DFT results

Calculations on Be-doped rock-salt MgO (1 Be replacing Mg in 16 formula units) ((111) film clamped to the lattice of VN, space group Cm, pseudocubic axes a ≤ b ≤ c) with r2SCAN+rVV10 (remark: this method missed its lab check; r2SCAN+rVV10 missed a lab check of how strain shifts anatase's soft mode) yield a wavenumber of the soft transverse optical phonon polarised along a of 427 1/cm, a polar soft-mode frequency ωSM along b of 427 1/cm, a wavenumber of the soft transverse optical phonon polarised along c of 387 1/cm, a relative contribution of the soft mode to the lattice dielectric constant along a of 0.17, a relative weight of the soft mode in the phonon part of the permittivity (E ∥ b) of 0.17 and a soft-mode fraction of the ionic dielectric constant along c of 0.14. With GGA-PBEsol, we obtain for rutile TiO₂ with 1 Ti replaced by Sc and 1 O by F in a supercell of 8 formula units (minimum-energy arrangement among those tried, cell and ions relaxed to zero stress, Imm2, a ≤ b along the undistorted rutile axes) (remark: the same calculation in r2SCAN+rVV10 missed its lab check; undoped rutile TiO2 comes out much too soft) a wavenumber of the soft transverse optical phonon polarised along a of 96 1/cm, a polar soft-mode frequency ωSM along b of 96 1/cm, a wavenumber of the soft transverse optical phonon polarised along c of 127 1/cm, a relative contribution of the soft mode to the lattice dielectric constant along a of 0.14, a relative weight of the soft mode in the phonon part of the permittivity (E ∥ b) of 0.14 and a soft-mode fraction of the ionic dielectric constant along c of 0.23.